First-principles data

We ran rev-vdW-DF2 on CH2C* dissociation to CHC* + H* at the (110) surface of tungsten (remark: not checked against measurements) and found that its reaction energy relative to isolated adsorbed species, without coadsorbate interactions is -1.12 eV.
We ran r2SCAN on aluminium (space group Fm-3m, #225) (triaxial tension, σ_1 = σ_2 = σ_3) (remark: not checked against measurements) and found that its ideal strength under isotropic triaxial tension (first maximum of the Cauchy stress) is 13.6 GPa, its average linear strain (engineering) at peak stress is 12 % and its ideal strength normalized by the triaxial modulus 3B is 0.049.
When CH2C(OH)CHCO adsorbed on the Rh(111) surface is calculated with RPBE//rev-vdW-DF2 (remark: the same calculation in rev-vdW-DF2 missed its lab check on binding energies), the ΔG_ads (harmonic approximation, 200 °C, 10 Pa) is 0.20 eV, the ΔG_ads (harmonic approximation, 300 °C, 10 Pa) is 0.52 eV and the ΔG_ads (harmonic approximation, 400 °C, 10 Pa) is 0.83 eV.
When the reactant complex of the gas-phase oxidative addition Ir(MeCp) + HI → IrH(MeCp)I (triplet state) is calculated with ωB97X-D3(BJ), the d(I–H) for the bond broken by the reaction is 1.62 angstrom, the Mayer bond order of the reaction's scissile I–H bond is 0.93, the distance between the Ir and I atoms that become bonded in the reaction is 2.54 angstrom, the Ir-I Mayer bond order (bond formed by the reaction) is 0.73, the distance between the Ir and H atoms that become bonded in the reaction is 3.40 angstrom and the Ir-H Mayer bond order (bond formed by the reaction) is 0.03.
We ran r2SCAN on an O atom (bonded to 2 In, 1 Ga and 1 Zn; 3.82 Å from the defect) at an O vacancy (charge 0; the missing O was bonded to 3 In and 1 Ga; nearest metals In at 1.5 Å, In at 2.1 Å, In at 2.4 Å, Ga at 2.8 Å and In at 3.7 Å) in a-InGaZnO4 (cooling rate 270 K/ps) (remark: not checked against measurements; a learned potential made the glass; with the core hole its sign may differ) and found that its initial-state oxygen 1s core-electron binding energy minus its mean value in the film without defects is -0.05 eV and its defect-induced initial-state shift in the O 1s binding energy of the same atom is 0.12 eV.
When the reaction Ni(tmeda)* → Ni(CH3N(CH3)CH2CHN(CH3)CH3)* + H* on Ni(111) (tmeda: tetramethylethylenediamine) is calculated with optB88-vdW//rev-vdW-DF2 (remark: this method puts whole depositions too far uphill), the reaction energy relative to isolated adsorbed species, without coadsorbate interactions is 0.51 eV.
We ran rev-vdW-DF2 on SiH2Cl on SiCl-covered, Si-terminated CoSi2(111) (SiCl coverage 5.4 nm⁻²) (periodic surface cell of 1.12 square nanometres) (remark: this method missed its lab check on clean surfaces) and found that its reaction energy to form it from the gases SiH4, HCl and H2 is -1.62 eV and its adsorption energy relative to that on the clean surface (positive = destabilized) is 0.13 eV.
We ran rev-vdW-DF2//r²SCAN+rVV10 on the reaction O-H* + BuCN → O-(BuCN·H)* (BuCN = pentanenitrile) on amorphous SiO2 with 4.1 OH per nm² (1.45 nm² cell) (remark: r2SCAN+rVV10 missed its lab check on barriers; a lower path may exist; one patch of a glass that a learned potential made; the slab has a lower form) and found that its barrier height measured from the adsorbed state is 1.73 eV and its transition-state energy referenced to the reactants at infinite separation is 0.54 eV.
When TS2 for cleavage of the Si–N bond of Si(NHSiH3)2F–NHSiH3 (silicon nitride cluster model) by aqueous H2SO4 (3 further explicit waters, etchant at 1 mol/L, its parts already together, associative path; at this point: Si-N breaks) is calculated with B3LYP-D4/C-PCM, the interatomic distance r(Si-N) for the bond to the departing group is 2.918 angstrom and the imaginary-mode frequency ν_i (magnitude) is 38 cm-1.
When an isolated neutral Ni–Sn atom pair (lowest electronic state found, relative to the separated-atom limit) is calculated with scalar-relativistic LDA (remark: not checked against measurements), the pair potential V(r) at r = 2.2 Å is -4.070 eV.
We ran r²SCAN ΔSCF on r²SCAN+rVV10 geometries on a C atom (bonded to 3 H and C; one of 3 alike) of intact adsorbed dicobalt hexacarbonyl tert-butylacetylene on p(2×2)-O/Ir(111) (0.25 ML, fcc hollow) (adsorption density 0.98 nm⁻²) (remark: not checked against measurements; at best metastable, as a reacted form is lower) and found that its core-level C 1s binding-energy shift (relative to C bonded to 3 H and C in gaseous CCTBA, after adding the adsorbate-free surface's work function) is -0.92 eV, its initial-state part of the C 1s shift (relative to C bonded to 3 H and C in gaseous CCTBA, after adding the adsorbate-free surface's work function) is 0.65 eV and its final-state (screening) part of the C 1s shift (relative to C bonded to 3 H and C in gaseous CCTBA, after adding the adsorbate-free surface's work function) is -1.57 eV.
We ran optB88-vdW//r²SCAN+rVV10 on the reaction Si-H* + SiH3Cl → Si-SiH3* + HCl on Si(100)-2×1:H, with a single H on every dimer atom (1.18 nm² periodic slab model) (remark: not checked against measurements) and found that its ΔE, separated reactants → adsorbed products is 0.41 eV, its ΔE_rxn (separated reactants → separated products) is 0.56 eV and its desorption energy of the gaseous by-product is 0.15 eV.